DFT results

indium arsenide/Ga0.4375Al0.5625Sb heterojunction, (001) orientation, at the in-plane lattice constant of InAs by HSE06+SOC -> electron barrier from the first layer into the second 1.32 eV, hole barrier from the first layer into the second -0.395 eV, computed first layer's gap 0.300 eV, computed second layer's gap 1.22 eV
manganese antimonide (10-10) (P6_3/mmc) on top of Ca2AsI (10-14) (R-3m) by r2SCAN+rVV10 -> shortest distance across 2.72 Å, interface dipole 1.34 eV
Pmmn RuB2(110) on Ibam SiS2(110) by r2SCAN+rVV10 (remark: this method failed a lab check: work of separation) -> work of separation 0.287 J/m²
gallium (010) on a lanthanum oxide (0001) substrate by r2SCAN+rVV10 (remark: this method failed a lab check: a work of adhesion's change between two substrates) -> work of separation 0.930 J/m², work of adhesion (at most twice the metal's surface energy) 0.928 J/m², contact angle 107 degrees
Hf3AlN (021) (Cmcm) on top of silver aluminum sulfide (101) (I-42d) by r2SCAN+rVV10 with HSE06 band edges (remark: this method failed a lab check: a barrier's change between two metals on one substrate) -> electron barrier 0.748 eV, hole barrier 2.44 eV
tungsten (111) (Im-3m) on top of praseodymium hexaboride (111) (Pm-3m) by r2SCAN+rVV10 -> work of separation 3.13 J/m², shortest distance across 2.06 Å, contact potential 0.239 eV
Ti5Te4 (110) (I4/m) on top of copper (111) (Fm-3m) by r2SCAN+rVV10 -> work of separation 1.52 J/m², shortest distance across 2.50 Å, contact potential -1.22 eV
chromium (110) on a lithium oxide (111) substrate by r2SCAN+rVV10 -> spacing 2.76 Å
tantalum disulfide (0001) (P6_3/mmc) on top of MgPSe3 (0001) (R-3) by r2SCAN+rVV10 (remark: this method failed a lab check: work of separation) -> work of separation 0.292 J/m²
calcium monosilicide/InGaP2 (110) by r2SCAN -> interface energy -0.599 J/m²
P63/mmc PtSb(10-11) on Cmcm TaB(001), fit 4 by r2SCAN+rVV10 -> work of separation 3.55 J/m², shortest distance across 2.17 Å, contact potential 1.14 eV
MoSi2-type OsAl2 by r2SCAN -> shear modulus 157 GPa, Young's modulus 376 GPa